Computed values

## YCoRuGe2 (I-4m2)
DFT (r2SCAN) results
remark: doubtful: it includes the strain energy of another functional's geometry
formation energy from the elements: -0.64 eV atom⁻¹

## orthorhombic SrZrO3 (Pnma), Ge substitutional on O (GeO) (site 1 of 2), on 1 of 24 sublattice sites
r2SCAN+rVV10 results
total spin moment per cell: 2 μ_B
max. atomic spin moment m_s: 0.711 μ_B